Computed values

| crystal | space group | system | functional | γ_surf [J/m2] |
|---|---|---|---|---|
| Pr3Ta3N8 | P21/c | (100) surface | DFT (r2SCAN) | 1.43 |
| orthorhombic ThRu2B2 | #70 | (110) surface plane | DFT (r2SCAN) | 1.98 |
| tetragonal TlGa2AlAs4 | #82 | (110) surface plane | DFT (r2SCAN) | 0.64 |
| orthorhombic HfPd2Ag2 | #63 | (151) surface plane | DFT (PBEsol) | 1.54 |